{"formula": "InGa3N2As2", "sg": "Amm2", "case": "neutral N vacancy (next to 4 Ga), 32-atom cell, from the pure elements", "xc": "DFT (LDA)", "formation energy [eV]": 1.13}